compound  symmetry  case  functional  remark  result  experimental value
Ba2Mn2O5  Imma  -  r2SCAN+U  may be too low, without LO-TO splitting  max. phonon frequency 602 cm-1  -
monoclinic Ba2CaIn2P4  C2/m, No. 12  at 300 K  r2SCAN+rVV10  -  wavenumber below which modes carry 50% of the heat in a polycrystal with 100 nm grains 53 cm-1; wavenumber below which modes carry 90% of the heat in a polycrystal with 100 nm grains 156 cm-1  -
tetragonal ZnAl2Se4  I-4, No. 82  -  r2SCAN  signs depend on the cell's orientation  e14 coefficient 0.09 C/m²; e15 coefficient 0.00 C/m²; e31 coefficient 0.00 C/m²; e36 coefficient 0.10 C/m²  -
orthorhombic PbMnO(BO3)  Pnma, No. 62  at 600 K  r2SCAN+U  -  median MFP of heat-carrying phonons 7.9 nm; median group velocity of heat-carrying phonons 1.8 km s⁻¹; thermal-conductivity-weighted median phonon lifetime 4.7 ps  -
AlSnSe2  I4/mcm  holes  r2SCAN+SOC  The undoped crystal's own electrons and holes change the coefficient by 10 μV/K or more up to 10²¹ per cm³ at 300 K, up to 10²¹ at 600 K and up to 10²¹ at 900 K, and the second set's often at heavier doping and lower temperature too. Those values, of which some even have their sign reversed, hang on the overlap, and on giving electrons and holes the same relaxation time. r2SCAN can close a real gap. HSE06 gives these bands no gap  S (900 K, doping 1e+18 cm⁻³) -8 μV K⁻¹; S (900 K, doping 1e+19 cm⁻³) -8 μV K⁻¹; S (900 K, doping 1e+20 cm⁻³) -9 μV K⁻¹; S (900 K, doping 1e+21 cm⁻³) -10 μV K⁻¹  -
hexagonal CrN  P63/mmc, No. 194  at 300 K  r2SCAN  -  κL 81 W/m-K; kL (no isotope scattering) 83 W/m-K; lattice thermal conductivity including grain-boundary scattering (100 nm grains) 32 W/m-K; lattice contribution to the thermal diffusivity 24 mm²/s; isochoric volumetric heat capacity 3.34 MJ/(m³ K); specific-heat-weighted anharmonic phonon linewidth in percent of frequency 0.56  CrN (Fm-3m): thermal conductivity = 11.9 W/(m K) (293 K, zero porosity)
tetragonal MgHg2CdSe4  I-42m, No. 121  p-type transport  r2SCAN+SOC  The undoped crystal's own electrons and holes change the coefficient by 10 μV/K or more up to 10¹⁸ per cm³ at 600 K and up to 10¹⁹ at 900 K, and the second set's often at heavier doping and lower temperature too. Those values, of which some even have their sign reversed, hang on the gap, and on giving electrons and holes the same relaxation time. r2SCAN usually makes a gap too narrow. HSE06 gives these bands a gap of 1.03 eV  S (300 K, doping 1e+18 cm⁻³) 514 μV K⁻¹; S (300 K, doping 1e+19 cm⁻³) 320 μV K⁻¹; S (300 K, doping 1e+20 cm⁻³) 149 μV K⁻¹; S (300 K, doping 1e+21 cm⁻³) 54 μV K⁻¹  -
trigonal LaCuZnP2  P3m1, No. 156  at 300 K  r2SCAN  -  median MFP of heat-carrying phonons 33 nm; median group velocity of heat-carrying phonons 2.5 km s⁻¹; thermal-conductivity-weighted median phonon lifetime 13 ps  -
CuAuSn  I4/mmm  -  r2SCAN  -  Cu phonon band center 121 cm-1; Au phonon band center 81 cm-1; Sn phonon band center 104 cm-1  -
monoclinic MgVSi2O6  C2/c, No. 15  -  r2SCAN+U  -  rms atomic displacement of magnesium per Cartesian direction at 298 K 0.081 Å; rms atomic displacement of vanadium per Cartesian direction at 298 K 0.063 Å; rms atomic displacement of silicon per Cartesian direction at 298 K 0.063 Å; rms atomic displacement of oxygen per Cartesian direction at 298 K 0.081 Å  -
wurtzite-derived MgGeN2  -  -  r2SCAN  signs depend on the cell's orientation  electronic contribution to the Pockels coefficient r33 -0.32 pm/V; electronic contribution to the Pockels coefficient r23 0.33 pm/V; electronic contribution to the Pockels coefficient r13 0.37 pm/V; electronic contribution to the Pockels coefficient r51 0.37 pm/V; electronic contribution to the Pockels coefficient r42 0.32 pm/V  -
orthorhombic MnGaSe3  Cmc21, No. 36  -  r2SCAN+rVV10  -  max. phonon frequency 277 cm-1; average phonon wavenumber 153 cm-1; Debye characteristic temperature from the first moment of the phonon spectrum 294 K; maximum phonon gap 17 cm-1; zero-point energy (ZPE) 28.5 meV per atom; gravimetric heat capacity at constant volume (298 K) 0.327 J/(g K)  -
orthorhombic Ba2Ta2TeO10  Pbca, No. 61  at 600 K  r2SCAN  -  wavenumber below which modes carry 50% of the heat in a polycrystal with 100 nm grains 48 cm-1; wavenumber below which modes carry 90% of the heat in a polycrystal with 100 nm grains 307 cm-1  -
tetragonal BaSrCa2Sb2O  I4mm, No. 107  -  r2SCAN+rVV10  -  max. phonon frequency 364 cm-1; frequency of the uppermost LO branch as q → 0 342 cm-1; average phonon wavenumber 150 cm-1; Debye characteristic temperature from the first moment of the phonon spectrum 288 K; maximum phonon gap 0 cm-1; zero-point energy (ZPE) 27.9 meV per atom  -
tetragonal CaAuF4  I4/mcm, No. 140  -  HSE06  -  optical dielectric constant 2.65; index of refraction (n) 1.63; n_max − n_min 0.086; reflectance in the transparent region below the gap 0.057; electronic polarizability volume 7.16 Å³ per formula unit  -
monoclinic PtSnS4  C2/m, No. 12  -  r2SCAN+rVV10  -  rms displacement of Pt along the a axis at 298 K 0.082 Å; rms displacement u_rms of Pt along [010] at T = 298 K 0.059 Å; rms vibrational amplitude of platinum in the c direction at 298 K 0.062 Å; rms displacement of Sn along the a axis at 298 K 0.116 Å; rms displacement u_rms of Sn along [010] at T = 298 K 0.070 Å; rms vibrational amplitude of tin in the c direction at 298 K 0.071 Å  -